## Si(OH)3–OSn(OH)3 in an aqueous environment, before the bond indicated by the dash is attacked
ωB97M-V/SMD//B3LYP-D4 results
Si–O(leaving group) Wiberg bond index: 0.76
central Si atomic charge (IAO): 1.94 e
IAO atomic charge on the departing O atom: -1.03 e
HOMO energy: -11.236 eV
orbital energy of the possibly diffuse LUMO: -0.272 eV

## interstitial O2 molecule in a-GaZnO with Ga:Zn = 1:2, void-adjacent site whose q = 0 configuration is triplet O2 with neither O metal-bound
DD-PBE0 results
remark: a learned potential made the glass; not checked against measurements, and a related check on crystals missed; one site in one model; includes a lasting rearrangement of the glass
(2−/0) charge transition level below the CBM: 1.10 eV
(−/0) charge transition level below the CBM: 1.23 eV
(2−/−) charge transition level below the CBM: 0.98 eV

## the gas-phase reaction ZrCl3(OtBu) → ZrCl2(OtBu) + Cl
PBE0-D3(BJ) results
remark: not checked against measurements
BDE at 298 K: 485.0 kJ mol⁻¹
ΔS of reaction at T = 298 K and p = 1 bar: 142 J/(mol K)

## 4H-SiC (space group P63mc), P on C's site next to interstitial H, 4H polytype, charge +1, spin 1/2, on the hexagonal site of C, about Cs symmetry, nucleus: C with 4 Si at 1.86 to 1.90 Å, 4.8 Å from the atom with the most spin
PBEsol on HSE06 geometries results
remark: this charge is never the stable one
¹³C isotropic hyperfine parameter a_iso: 12.1 MHz
axial component b of the carbon-13 hyperfine tensor (A∥ = a + 2b): 2.82 MHz
net spin within the atom's Voronoi cell: 0.029 electrons

## polar orthorhombic (Pca21) HfO2 with La on 12.5% of the cation sites and Ta on 12.5% of the cation sites, zero stress, single Hf24La4Ta4O64 SQS, homogeneous polarization switching via Pbcm, O ions crossing the cation planes
r²SCAN+rVV10 results
remark: not checked against measurements; the polar phase is strongly distorted
ferroelectric switching barrier: 136.5 meV per formula unit
total energy change on polarization reversal with the dopant configuration frozen: 2.1 meV per formula unit
spontaneous polarization Ps (half the switched charge along c): 77.2 μC/cm²

## fcc Cu Σ5(310)[001] symmetric tilt grain boundary with substitutional Sb, coverage of 1 Sb per 0.20 nm² of grain boundary, strained in tension perpendicular to the boundary at 0 K without Poisson contraction, 40-site bicrystal supercell with a smallest lateral dimension of 3.6 Å and boundaries separated by 12 Å
RPBE results
remark: not checked against measurements; usually a few % past an instability
σ_ideal (peak normal tensile stress): 11.4 GPa

## α-cristobalite SiO2 (101) with a trimethylsiloxy grafting density of 2.4 nm⁻² and a surface OH density of 2.4 nm⁻², Si atom (in F3Si; bonded to 3 F, and to C of the surface) of reacted SiF4 (split into CH3F3Si (with CH3 from the slab, with no bond to the surface) and F (on Si)), adsorbed at an areal density of 0.61/nm²
r²SCAN ΔSCF on r²SCAN+rVV10 geometries results
remark: its lab check passed, but had no case like this; one of several forms of this termination; other products may be lower
Si 2p3/2 binding energy (referenced to the vacuum level of the adsorbate-free surface, calibrated to one measured line): 108.77 eV
Si 2p3/2 core-level shift with respect to the substrate line: 0.92 eV
Si 2p3/2 initial-state shift vs. the substrate line: 0.25 eV
final-state relaxation term in BE(Si 2p3/2) − BE(substrate Si 2p3/2): 0.67 eV

## OH-covered Cu2O(100) (5.6 bridging OH per nm²), a model for native Cu oxide, reaction [C2H5O]* + HfCl4 → Cl* + [C2H5O]HfCl3 at a full inhibitor layer of ethanol (bound by EtOH + OH* → C2H5O* + H2O; 5.6 per nm²), 1.43 nm² surface unit cell
HSE06-D3(BJ)//r²SCAN+rVV10 results
remark: not checked against measurements; other bonds change too; the separated products may be too high
ΔE_rxn (separated reactants → separated products): -0.68 eV